DFT results

At the r2SCAN-D4/SMD//B3LYP-D4 level, the aqueous cleavage of the Si-Si bond of SiH2(SiH3)-SiH3 (a cluster model of silicon) by F⁻ (no further explicit waters, etchant at 1 mol/L, associative path) (remark: this method missed its lab check; with so few waters the separated reactants lie too high, so the etchant seems too reactive) shows a ΔG(separated reactants → intermediate adduct) at 25 °C of -31.9 kJ/mol and a Gibbs energy ΔG of the post-reactive complex relative to the reactants at infinite separation (25 °C) of 15.7 kJ/mol.